First-principles data

* amorphous HfO2 with 6.7 OH/nm², (cyclopentadienyl)tris(dimethylamido)hafnium adsorbed on a full inhibitor layer of hexanethiol (bound by HexSH + OH* → C6H13S* + H2O; 4.2 per nm²), less one molecule per cell,, 1.19 nm² cell: r2SCAN+rVV10 (remark: not checked against measurements; one patch of a glass that a learned potential made; the reference layer relaxed to a lower form) adsorption energy of the intact molecule, negative when bound -0.90 eV
* Ge at the bcc Mo Σ5 (210)[001] symmetric tilt GB, one solute atom per 0.89 nm²: r2SCAN meta-GGA (remark: not checked against measurements) E_seg^FS (substitutional site in bulk Mo → most stable site on either fracture surface, negative = bound) -2.38 eV
* decomposition of surface-bound Ru(CF3C(O)CC(CF3)O) to adsorbed Ru and adsorbed CF3C(O)CC(CF3)O on ruthenium (0001): harmonic transition-state theory on RPBE//rev-vdW-DF2 (remark: the saddle has no imaginary mode on a rigid slab) log10 of the rate constant of the forward reaction in s⁻¹ at 200 °C 9.0, log10 of the rate constant of the forward reaction in s⁻¹ at 300 °C 9.8, log10 of the rate constant of the forward reaction in s⁻¹ at 400 °C 10.3, log₁₀(k_−1/s⁻¹), reverse step, per site with θ = 1 for each reacting adsorbate, T = 300 °C 9.0
* pristine W(110), reaction Mo(NMe2)4 → Mo(NMe2)3* + NMe2* (Mo(NMe2)4 = tetrakis(dimethylamido)molybdenum) at a full inhibitor layer of butanethiol (bound by BuSH → C4H9* + S* + ½ H2; 2.7 per nm²), 1.48 nm² cell, gas at 10 Pa: transition-state theory on r2SCAN+rVV10 (remark: not checked against measurements; an unconfirmed saddle; the inhibitors move aside, over an unknown barrier; with estimated vibrations) log10(ν / s⁻¹) of the reaction out of the adsorbed state at 250 °C 8.6, log10 of the forward rate constant from the adsorbed state (s⁻¹) at 250 °C -8.1